FeNiPdPt in P4/mmm, tetragonal, +2.4% biaxial strain in the (001) plane, other dimensions held / MACE-MPA-0 (machine-learned potential) / strain energy per atom: 20.36 meV atom⁻¹ / mean in-plane stress σ<sub>∥</sub> (positive = tensile): 9.266 GPa